Within transition-state theory on r2SCAN+rVV10, the reaction C6H6O3P* + H* → PhPO3H2 at a full inhibitor layer of phenylphosphonic acid (bound by PhPO3H2 + OH* → PC6H6O3* + H2O; 3.6 per nm²) on a-Al2O3 with an OH site density of 7.2 sites/nm² (1.11 nm² supercell) (remark: this method missed its lab check on layers' densities and losses; one patch of a glass that a learned potential made; the saddle may be that of another motion; the slab has a lower form; with estimated vibrations) is found to have a log₁₀(Af/s⁻¹) at 250 °C of 13.2 and a log10(kf/s⁻¹) at 250 °C of -1.9.

Within transition-state theory on r2SCAN+rVV10, the reaction C5H9O2* → C5H9O* + O* at a full inhibitor layer of pivalic acid (bound by tBuCOOH → C5H9O2* + ½ H2; 3.8 per nm²) on clean Ru(0001) (1.57 nm² supercell) (remark: this method missed its lab check on layers' densities and losses) is found to have a log₁₀(Af/s⁻¹) at 250 °C of 13.2 and a log10(kf/s⁻¹) at 250 °C of 4.8.

The reaction C3H7Cl2Si* + H* → C3H8 + Cl2Si* at a full inhibitor layer of trichloro(propyl)silane (bound by Si(nPr)Cl3 + H* → SiC3H7Cl2* + HCl; 2.5 per nm²) on a-HfO2 with an OH site density of 6.7 sites/nm² (1.19 nm² supercell) was studied in transition-state theory on r2SCAN+rVV10 (remark: this method missed its lab check on layers' densities and losses; a lower path may exist; one patch of a glass that a learned potential made; with estimated vibrations), where its log₁₀(Af/s⁻¹) at 250 °C equals 12.6 and its log10(kf/s⁻¹) at 250 °C equals -10.0.

The reaction C2F3O2* → C2F3O* + O* at a full inhibitor layer of CF3COOH (bound by CF3COOH → C2O2F3* + ½ H2; 6.1 per nm²) on clean Cu(111) (1.48 nm² supercell) was studied in transition-state theory on r2SCAN+rVV10 (remark: this method missed its lab check on layers' densities and losses; other bonds change too), where its log₁₀(Af/s⁻¹) at 250 °C equals 13.2 and its log10(kf/s⁻¹) at 250 °C equals -8.4.